compound, symmetry, theory, remark, heat of formation [eV atom⁻¹]
Mg3HgGe2Se8, C2, WC, doubtful: it includes the strain energy of another functional's geometry, -0.63